First-principles data

[r2SCAN+rVV10//rev-vdW-DF2] reaction Al(Me-amd)(CH3)* → Al(CH3)* + Me-amd* on Al-terminated RuAl(100), Me-amd: N,N'-dimethylacetamidinate (remark: the same calculation in rev-vdW-DF2 missed its lab check): Ea from the adsorbed reactant = 0.72 eV
[r2SCAN+rVV10//rev-vdW-DF2] reaction Mo((CH3)3CN)2(N(CH3)2)2* → Mo(CH3C(CH2)(CH3)N)((CH3)3CN)(N(CH3)2)2* + H* on Mo(110) precovered with 9.1 NH per nm², 1.75 nm² surface supercell (remark: the same calculation in rev-vdW-DF2 missed its lab check on clean surfaces' barriers; it may split as it lands; the layer rearranges into a higher form than its reference, and a lower one may exist; getting through the layer probably has a higher barrier): Ea from the adsorbed reactant = 0.04 eV
[RPBE//rev-vdW-DF2] elementary step SiI3CH2CHCH2* → SiI2CH2CHCH2* + I* on the Ni-terminated (100) surface of δ-Ni2Si (axes b < a < c): Ea from the adsorbed reactant = 0.51 eV, transition-state energy relative to the gas-phase reactant = -0.24 eV
[optB88-vdW//rev-vdW-DF2] elementary step MoO(NH3)Cl* → MoOCl* + NH3* on the Mo/N termination of β-Mo2N(001) (remark: the same calculation in rev-vdW-DF2 missed its lab check): Ea from the adsorbed reactant = 0.58 eV
[rev-vdW-DF2] the reaction CF3CO* → CF2CO* + F* on Ru(0001) (remark: this method missed its lab check): Ea from the adsorbed reactant = 0.74 eV
[r2SCAN+rVV10//rev-vdW-DF2] reaction SiHOH* → OH* + SiH* on Mo/Si-terminated tetragonal MoSi2(110) (remark: the same calculation in rev-vdW-DF2 missed its lab check): Ea from the adsorbed reactant = 1.21 eV
[rev-vdW-DF2] CCCC* → CCC* + C* on Si-terminated Mo3Si(110) (remark: this method missed its lab check): Ea from the adsorbed reactant = 1.94 eV
[RPBE//rev-vdW-DF2] decomposition of chemisorbed or physisorbed TiF4 to surface-bound TiF3 and F on N/Ti-terminated TiN(100): Ea from the adsorbed reactant = 1.87 eV, transition-state energy relative to the gas-phase reactant = 0.23 eV
[RPBE//rev-vdW-DF2] elementary step CH3CH(C)NCHCNCCH2* + * → CH3CH(C)NCHCNCCH* + H* on Ni(111) (remark: close to its periodic image, so may depend on the cell's size): Ea from the adsorbed reactant = 0.57 eV
[rev-vdW-DF2] the reaction CHC* → CH* + C* on Si-terminated ZrSi2(021) (axes c < a < b) (remark: this method missed its lab check): Ea from the adsorbed reactant = 1.15 eV
[r2SCAN+rVV10//rev-vdW-DF2] the reaction CH3N* → CH2N* + H* on Si-terminated C49-TiSi2(021) (axes a < c < b) (remark: the same calculation in rev-vdW-DF2 missed its lab check): Ea from the adsorbed reactant = 0.95 eV
[RPBE//rev-vdW-DF2] C–H bond scission in adsorbed ethylcyclopentadienyl to give cyclo[C(CHCH3)CHCHCHCH]* + H* on Ir(111): Ea from the adsorbed reactant = 0.56 eV
[r2SCAN+rVV10//rev-vdW-DF2] HCO(ads) → CO(ads) + H(ads) on Al-terminated Al3Ta(110) (remark: the same calculation in rev-vdW-DF2 missed its lab check): Ea from the adsorbed reactant = 1.14 eV
[optB88-vdW//rev-vdW-DF2] H-elimination step cyclo[C(CH2CH3)(O)CHCCHCH]* → cyclo[C(CH2CH3)(O)CCCHCH]* + H* on an Rh(211) slab (remark: the same calculation in rev-vdW-DF2 missed its lab check): Ea from the adsorbed reactant = 0.61 eV
[rev-vdW-DF2] the reaction SiHF* → SiF* + H* on Co/Si-terminated CoSi(100) (remark: this method missed its lab check): Ea from the adsorbed reactant = 0.21 eV
[optB88-vdW//rev-vdW-DF2] the reaction chain-C6* → 2 CCC* on Si-terminated CoSi2(111), chain-C6: a chain of bare carbon atoms (remark: the same calculation in rev-vdW-DF2 missed its lab check; the surface itself rearranges; a much lower path may exist): Ea from the adsorbed reactant = 2.08 eV
[r2SCAN+rVV10//rev-vdW-DF2] COH* → OH* + C* on Al-terminated Al3Ti(110) (remark: the same calculation in rev-vdW-DF2 missed its lab check): Ea from the adsorbed reactant = 0.37 eV
[r2SCAN+rVV10//rev-vdW-DF2] the reaction NbH2(Cp)* → NbH2* + (Cp)* on Si-terminated NbSi2(10-12) (remark: the same calculation in rev-vdW-DF2 missed its lab check; the surface itself rearranges; the path may rise further; only an estimate, as no saddle converged; further bonds break past the saddle): Ea from the adsorbed reactant = 3.35 eV
[r2SCAN+rVV10//rev-vdW-DF2] the reaction Al(C2H5)2(dmap)* → Al(C2H5)(dmap)* + C2H5* on Al/Ni-terminated NiAl(110), dmap: 1-dimethylamino-2-propoxide (remark: the same calculation in rev-vdW-DF2 missed its lab check): Ea from the adsorbed reactant = 0.29 eV, transition-state energy relative to the gas-phase reactant = -1.56 eV
[rev-vdW-DF2] the reaction WO(OH)* → WO* + OH* on W(110) (remark: this method missed its lab check): Ea from the adsorbed reactant = 1.10 eV
[r2SCAN+rVV10//rev-vdW-DF2] reaction Zn(Me-amd)* → Zn* + Me-amd* on Cu(111), Me-amd: N,N'-dimethylacetamidinate (remark: the same calculation in rev-vdW-DF2 missed its lab check; the saddle has no imaginary mode on a rigid slab): Ea from the adsorbed reactant = 0.10 eV
[RPBE//rev-vdW-DF2] N2* dissociation into 2 N* on the Al/Sc-terminated Al3Sc(111) surface (remark: the reactant is unbound in this method, so this means little): Ea from the adsorbed reactant = 0.33 eV
[rev-vdW-DF2] PF3(ads) → PF2(ads) + F(ads) on Si-terminated NiSi2(111) (remark: this method missed its lab check): Ea from the adsorbed reactant = 0.73 eV, transition-state energy relative to the gas-phase reactant = 0.42 eV
[rev-vdW-DF2] reaction Pt(acac)2* → Pt(CH3C(O)CHC(CH2)O)(acac)* + H* on Si-terminated PtSi(011) (axes b < a < c), acac: acetylacetonate (remark: this method missed its lab check): Ea from the adsorbed reactant = 0.94 eV, transition-state energy relative to the gas-phase reactant = -1.17 eV